DFT results

With r²SCAN, we obtain for Ti₈Al₄CN₃ in P3̄m1 (-1% biaxial strain in the (0001) plane) an electronic DOS in a window of about ±0.4 eV centered on the Fermi energy of 0.419 states/eV per atom, a ΔE vs. the undeformed cell of 2.987 meV/atom and an average in-plane normal stress (+ tensile, − compressive) of -3.578 GPa.
With LDA, we obtain for IrRh₂Al₃ in C2/m (-3.6% biaxial strain in the (001) plane, other dimensions held) (remark: doubtful: the average over energy may be far from the value at the Fermi level itself, and can even change the other way) an electronic DOS in a window of about ±0.4 eV centered on the Fermi energy of 0.255 states/eV per atom.
Calculations on Pt₂CoPdSi₈ in R3̄m with GGA-PBE yield an electronic DOS in a window of about ±0.4 eV centered on the Fermi energy of 0.221 states/eV per atom.
With LDA, we obtain for TiNiAl in Amm2 an electronic DOS in a window of about ±0.4 eV centered on the Fermi energy of 1.000 states/eV per atom, an electron spin polarization in an energy window around E_F of 5.09 % and a largest atomic spin magnetic moment of 0.315 μB.
With GGA-PBE, we obtain for Ti₅S₈ in C2/m (-1.2% biaxial strain in the (001) plane) an electronic DOS in a window of about ±0.4 eV centered on the Fermi energy of 0.559 states/eV per atom, a ΔE vs. the undeformed cell of 2.285 meV/atom and an average in-plane normal stress (+ tensile, − compressive) of -1.857 GPa.
With PBEsol+D3(BJ), we obtain for AlB2As3 in P-3m1 (at 3 GPa) an electronic DOS in a window of about ±0.4 eV centered on the Fermi energy of 0.327 states/eV per atom.
Calculations on ZrTi7N4 in Amm2 (-3% uniaxial strain along [001], other dimensions held) with RPBE yield an electronic DOS in a window of about ±0.4 eV centered on the Fermi energy of 0.530 states/eV per atom, a ΔE vs. the undeformed cell of 14.58 meV/atom and a uniaxial stress σ (positive in tension) of -12.38 GPa.
Calculations on mu-phase Ta₇Fe₆ (spins ferromagnetic) with GGA-PBEsol yield an electronic DOS in a window of about ±0.4 eV centered on the Fermi energy of 1.053 states/eV per atom, an electron spin polarization in an energy window around E_F of -9.93 % and a largest atomic spin magnetic moment of 1.339 μB.
Calculations on HfPtPd2Ge2 in P2/m with r²SCAN yield an electronic DOS in a window of about ±0.4 eV centered on the Fermi energy of 0.527 states/eV per atom.
Calculations on Pb₂Cd₃ZnSe₆ in P4/mmm (at 2 GPa) with TPSS yield an electronic DOS in a window of about ±0.4 eV centered on the Fermi energy of 0.160 states/eV per atom.
Calculations on Ru₂CoSn in P4/mmm with r²SCAN yield an electronic DOS in a window of about ±0.4 eV centered on the Fermi energy of 0.655 states/eV per atom, an electron spin polarization in an energy window around E_F of -42.72 % and a largest atomic spin magnetic moment of 2.400 μB.
With GGA-PBEsol, we obtain for RhCoAs in Pnma an electronic DOS in a window of about ±0.4 eV centered on the Fermi energy of 0.859 states/eV per atom, an electron spin polarization in an energy window around E_F of -21.44 % and a largest atomic spin magnetic moment of 0.358 μB.
Calculations on Fe₉Co₅Ni₂ in P4/mmm (-3.6% uniaxial strain along [100], other dimensions held) with GGA-PBEsol yield an electronic DOS in a window of about ±0.4 eV centered on the Fermi energy of 0.963 states/eV per atom, an electron spin polarization in an energy window around E_F of -56.66 %, a largest atomic spin magnetic moment of 2.613 μB and a uniaxial stress σ (positive in tension) of -9.882 GPa.
Calculations on W₂MoReS₈ in P3m1 (+4.5% shear strain between [1-100] and [0001]) with LDA yield an electronic DOS in a window of about ±0.4 eV centered on the Fermi energy of 0.295 states/eV per atom.
Calculations on RbLuAg₈Sb₄ in C2/m with GGA-PBE yield an electronic DOS in a window of about ±0.4 eV centered on the Fermi energy of 0.219 states/eV per atom.
Calculations on CdMnPI in Cm (+2% biaxial strain in the (001) plane, other dimensions held) with optB86b-vdW yield an electronic DOS in a window of about ±0.4 eV centered on the Fermi energy of 0.407 states/eV per atom and a largest atomic spin magnetic moment of 3.335 μB.
Calculations on SnWO₅ in Pmma (-1.6% biaxial strain in the (001) plane) with rev-vdW-DF2 yield an electronic DOS in a window of about ±0.4 eV centered on the Fermi energy of 0.146 states/eV per atom and an average in-plane normal stress (+ tensile, − compressive) of -3.329 GPa.
With LDA, we obtain for CoNi₄Si₁₀ in C2/m (+3% uniaxial strain along [010], other dimensions held) an electronic DOS in a window of about ±0.4 eV centered on the Fermi energy of 0.256 states/eV per atom.
With GGA-PBE, we obtain for RuTaO4 in P21/c (remark: doubtful) an electronic DOS in a window of about ±0.4 eV centered on the Fermi energy of 0.529 states/eV per atom and an electron spin polarization in an energy window around E_F of -33.34 %.
With optB88-vdW, we obtain for Sn2WMoS8 in Pmm2 an electronic DOS in a window of about ±0.4 eV centered on the Fermi energy of 0.330 states/eV per atom.
Calculations on BaFe₂S₃ in Cmcm (+0.75% uniaxial strain along [100]) with GGA-PBE (remark: doubtful) yield an electronic DOS in a window of about ±0.4 eV centered on the Fermi energy of 0.664 states/eV per atom, a ΔE vs. the undeformed cell of 0.194 meV/atom and a uniaxial stress σ (positive in tension) of 0.529 GPa.
With GGA-PBEsol, we obtain for Ca3Au8 in Im-3m an electronic DOS in a window of about ±0.4 eV centered on the Fermi energy of 0.411 states/eV per atom.
With LDA, we obtain for Co3Ni4Si4 in P3m1 (on the lattice of Co3Ni4Ge4) an electronic DOS in a window of about ±0.4 eV centered on the Fermi energy of 0.796 states/eV per atom.
With BLYP, we obtain for TiV₂NbS₈ in Cmm2 an electronic DOS in a window of about ±0.4 eV centered on the Fermi energy of 0.633 states/eV per atom.